Simulation summary

crystal & symmetry & observed & method & formation energy per atom [eV per atom] \\
\hline
infinite-layer SrFeO$_{2}$ & P4/mmm, #123 & - & r2SCAN+U+rVV10 & -2.33 \\
CdClF & Imma, #74 & - & r²SCAN & -1.89 \\
ZrMnSi & Pnma & - & r²SCAN & -0.77 \\
yttrium sesquitelluride & C2/m, #12 & - & r2SCAN+rVV10 & -1.62 \\
NaSbN2 & R-3m & - & r²SCAN & 0.01 \\
KSmPdO$_{3}$ & C2/m, #12 & - & GGA-PBE & -1.95 \\
orthorhombic barium disilicate & - & formation enthalpy -585.5 kcal/mol (298 K) & r²SCAN & -3.17 \\
rhombohedral silver bismuth selenide & R-3m, #166 & AgBiSe2 (P-3m1): formation enthalpy -94.1 kJ/mol (298 K, EMF) & r2SCAN+rVV10 & -0.33 \\
NaPbFe$_{2}$O$_{6}$ & P312, #149 & - & r²SCAN & -1.33 \\
Pr$_{2}$CuGaO$_{6}$ & P2$_{1}$/c, #14 & - & r²SCAN & -2.52 \\
NiIrZn2Ge & P3m1 & - & r²SCAN & -0.18 \\
KCu$_{3}$O$_{4}$ & P4/mmm, #123 & - & HSE & -0.82 \\
lutetium carbodiimide & R32, #155 & - & r²SCAN & -0.87 \\
YAuO2 & P63/mmc & - & r2SCANh & -2.46 \\
DyCoB$_{2}$ & Pnma, #62 & - & GGA-PBE & -0.53 \\
K$_{3}$NiO$_{2}$(O$_{2}$)$_{2}$ & C2/c, #15 & - & r²SCAN & -1.02 \\